{"compound": "Mo10TaW", "space_group": "I4/mmm", "method": "PET-OMAD-S (machine-learned potential)", "Voigt–Reuss–Hill shear modulus [GPa]": 93.90, "Young's modulus (Voigt–Reuss–Hill average) [GPa]": 251.0, "maximum zone-centre phonon frequency ω_max of the modelled cell [1/cm]": 258.6, "alloy formation enthalpy from the P4/mmm parent compounds WMo5 and TaMo5 [meV per atom]": -3.526}
{"compound": "(110) L10 FeNi surface", "system": "thickness t = 7.0 Å", "method": "PBEsol", "vacuum work function [eV]": 4.74}
{"compound": "CdHgSeTe", "space_group": "P3m1", "method": "HSEsol", "theoretical bandgap [eV]": 0.23}
{"compound": "Hf2Si", "space_group": "I4/mcm", "system": "(101) surface, 8.0 Å film", "method": "LDA", "DOS within ~0.2 eV of EF [states/eV per atom]": 0.726}
{"compound": "(100) Ni3Ta surface", "space_group": "Pmmn", "system": "thickness t = 8.5 Å", "method": "PBEsol", "DOS within ~0.2 eV of EF [states/eV per atom]": 0.712}
{"compound": "(110) Mo2W5 surface", "space_group": "C2/m", "system": "thickness t = 8.6 Å", "method": "PBEsol", "vacuum work function [eV]": 4.62}
{"compound": "InN3ScY", "space_group": "P3m1", "system": "neutral H interstitial (H_i), 24-atom host supercell, chemical potentials taken from the elemental phases", "method": "r2SCAN", "defect formation enthalpy ΔHf [eV]": 1.40}
{"compound": "Mo4TaY", "space_group": "F-43m", "method": "MACE-MPA-0 (machine-learned potential)", "Voigt–Reuss–Hill shear modulus [GPa]": 50.89, "Young's modulus (Voigt–Reuss–Hill average) [GPa]": 138.9, "elastic tensor component C11 [GPa]": 228.5, "elastic tensor component C12 [GPa]": 141.7, "elastic tensor component C44 [GPa]": 56.59, "maximum zone-centre phonon frequency ω_max of the modelled cell [1/cm]": 197.2}
{"compound": "(11-20) AlAs2Ga2P surface", "space_group": "P3m1", "system": "thickness t = 6.0 Å", "method": "PBE0@PBE", "electron affinity χ [eV]": 4.34}
{"compound": "BaBi4O8Sr", "system": "two-dimensional crystal", "method": "PBEsol", "remark": "doubtful", "IP [eV]": 4.92}
{"compound": "CdTe", "system": "(10-10) thin film, roughly 12 Å in thickness, outermost Te sites occupied by Se", "method": "SCAN", "IP [eV]": 5.77}
{"compound": "Fe4Ni3PdPt4", "space_group": "P1", "method": "EAM (force field)", "cell volume per atom [Å^3/atom]": 12.4}
{"compound": "ordered Ge0.75Si0.25", "space_group": "P3m1", "system": "neutral Ge vacancy (V_Ge) (site 3 of 6), supercell of 32 atoms, under silicon-rich conditions", "method": "PBEsol", "remark": "doubtful: it includes the strain energy of another functional's geometry", "defect formation enthalpy ΔHf [eV]": 2.39}
{"compound": "CdSe", "system": "(10-10) thin film, roughly 11 Å in thickness, outermost Se sites occupied by S", "method": "PBE", "IP [eV]": 5.90}
{"compound": "ordered In0.5Ga0.5N", "space_group": "P3m1", "system": "substitutional Sc impurity at the In site (Sc_In), site fraction 1/9", "method": "PBE", "lattice constant a [Å]": 3.390, "lattice constant c [Å]": 5.555, "⟨dNN⟩ (dopant site, 4-fold coordination) [Å]": 2.084, "relative change in volume per atom [%]": -0.580}
{"compound": "(110) As2GaLiNa2 surface", "space_group": "Cmce", "system": "thickness t = 13.9 Å", "method": "PBE+D3", "IP [eV]": 3.89}